DFT results

Rb₂ThF₆ (P-62m, #189), Ba_Rb defect by r2SCAN with HSE06 band edges (remark: further charges may be stable) -> PL band width W(300 K) for hole capture by the 0 state 0.73 eV
MnAsTe₄ (P2/m, #10) by r2SCAN+rVV10 -> V/N 27.7 Å³/atom
YbHAt (P4/nmm, #129) by hybrid DFT (HSE06) -> calculated Eg (monolayer) 2.69 eV
B-Ta2O5 (C2/c), In on Ta's site, in the growth that favours it most by r2SCAN with HSE06 band edges (remark: further charges may be stable) -> E_f(q = 0, EF = E_VBM) 4.43 eV, E_f(q = -1, EF = E_VBM) 5.02 eV, E_f(q = -2, EF = E_VBM) 6.28 eV
Sr₄CaO₅ (I4/m, #87), electron trapped by its own lattice distortion by DFT (r2SCAN) (remark: no self-trapped carrier was found) -> energy gain of the trapped state over the delocalized state 0.00 eV
W₂MoSe₂S₄ (P-6m2, #187), v_Se defect by r2SCAN+rVV10 with HSE06 band edges -> number of unpaired electrons in the 0 charge state 0.00, number of unpaired electrons in the -1 charge state 1
HfZrO₄ (Pc, #7), Ga_Hf defect, ordered alloy by hybrid DFT (HSE06) (remark: some electrons of Ga_Hf(-3) may be the host's own; the host may rearrange around Ga_Hf(-3)) -> spin magnetic moment in the -3 charge state 0 μ_B
HfO2 (Pca21), Al on Hf's site next to Al on Hf's site by hybrid DFT (HSE06) (remark: the host may rearrange around Al_Hf–Al_Hf(0)) -> (0/-2) thermodynamic transition level above the valence band edge 1.66 eV, (0/-2) thermodynamic transition level below the conduction band edge 4.42 eV
CuRhSnS₄ (001) surface (Imma, #74), top layer 2 S, then 2 Sn, from the bulk band edges by hybrid DFT (HSE06) -> electron affinity (EA) 4.35 eV
Au2S (Pn-3m), (100) surface, ending in half a plane of Au over S by DFT (r2SCAN) -> surface energy 0.60 J/m²
Ca₃Ge₂As₄ (010) surface (P2₁/c, #14), top layer Ca₂As₂, then Ge by DFT (r2SCAN) -> isotropic surface stress f (tensile positive) 0.7 N/m
delafossite CuScO₂ (11-20) surface (R-3m, #166), top layer CuScO₂, then CuScO₂, from the bulk band edges by hybrid DFT (HSE06) -> electron affinity (EA) 1.21 eV